Computed values

* Mg3Sc7N9 (Amm2): HSE06 hybrid DFT computed band gap Eg 0.24 eV
* Cd3ZnTe4 (Pmn21): r2SCAN+rVV10 ρ 5.77 g/cm3, energy relative to the most stable decomposition products 6 meV atom⁻¹, energy of cohesion 2.48 eV atom⁻¹
* rhombohedral U4Hf3P8 (R-3m): r2SCAN meta-GGA mean atomic volume 21.4 Å^3/atom
* (1-10) triclinic BaLaMgWO5N surface (P1): r2SCAN meta-GGA surface formation energy 1.18 J/m2
* polar orthorhombic ZrO2: r2SCAN meta-GGA bulk modulus B0 205 GPa [experiment: ZrO2 (ZrO2 type, 7-coordinated, P21/c): bulk modulus = 210 GPa]
* MnNi2 (I41/amd): r2SCAN meta-GGA current spin polarization (I_maj − I_min)/(I_maj + I_min) 51 %, lowest intraband plasma frequency over all polarization directions 4.82 eV, maximum plasma frequency over all directions 5.30 eV, ρλ product 10.3 10⁻¹⁶ Ω m², resistivity times electron mean free path along the axis where the product is smallest 9.0 10⁻¹⁶ Ω m², ρ0λ along the worst transport axis 14.5 10⁻¹⁶ Ω m²
* triclinic K5La4HO8 (P-1): r2SCAN meta-GGA magnetic moment per atom 0.00 μB/atom
* monoclinic GdSc15O24 (C2): HSE06 hybrid DFT computed band gap Eg 5.65 eV
* PbGeTeO6 (P312): HSE06 hybrid DFT computed smallest direct gap 3.83 eV, bandgap calculated with spin–orbit coupling (SOC) 3.33 eV
* orthorhombic MnFe2B3 (Cmcm): r2SCAN meta-GGA mean atomic volume 8.2 Å^3/atom
* rhombohedral Rb2Ca3Si4Te4O24 (R-3): HSE06 hybrid DFT computed smallest direct gap 5.51 eV
* orthorhombic Ni6B5 (Pnma): r2SCAN meta-GGA bulk modulus B0 275 GPa
* hexagonal NaCu4Rh8O16 (P-6m2): r2SCAN meta-GGA bulk modulus B0 67 GPa
* (010) orthorhombic Ni2PdIrO8 surface (Cmm2): r2SCAN meta-GGA surface formation energy 0.89 J/m2
* CsSc4SnO2Te2 (P4/mmm), (001) surface: RPBE RPBE-calculated adsorption energy E_ads for H2O -0.37 eV
* Sr2CaO3 (P-3m1): HSE06 hybrid DFT computed smallest direct gap 5.05 eV, bandgap calculated with spin–orbit coupling (SOC) 4.83 eV